First-principles data

Within r2SCAN, Ca on the Hf site in HfZrO4 (P-1) (ordered phase of the alloy) is found to have a distance from the Ca atom to its nearest neighbour, O (charge 0) of 2.21 Å, a displacement of the Ca atom from the lattice site (charge 0) of 0.15 Å, a distance from the Ca atom to its nearest neighbour, O (charge -1) of 2.21 Å, a displacement of the Ca atom from the lattice site (charge -1) of 0.05 Å, a distance from the Ca atom to its nearest neighbour, O (charge -2) of 2.20 Å and a displacement of the Ca atom from the lattice site (charge -2) of 0.05 Å.